TiC (titanium carbide) in Fm-3m, #225, interstitial Be; DFT (r2SCAN); Bader charge of Be 1.57 e; magnetic moment of Be 0 μB; relaxation volume 8.1 Å³; shortest Be-C distance 1.81 Å; shortest Be-Ti distance 2.09 Å
AlOs in Pm-3m, #221, substitutional Be impurity at the Al site; DFT (r2SCAN); Bader charge of Be 1.59 e; magnetic moment of Be 0 μB; relaxation volume -4.6 Å³; shortest Be-Os distance 2.52 Å; shortest Be-Al distance 3.01 Å
ZB indium phosphide, complex formed by interstitial H and a substitutional Be impurity at the In site, charge 0, atom: Be with 3 P at 2.15 Å, part of the defect; DFT (r2SCAN); Bader charge of Be (ground state) 1.57 e
WC in P-6m2, Be on C's site; DFT (r2SCAN); Bader charge of Be 1.35 e; magnetic moment of Be 0 μB; relaxation volume 3.9 Å³; shortest Be-W distance 2.25 Å; shortest Be-C distance 2.83 Å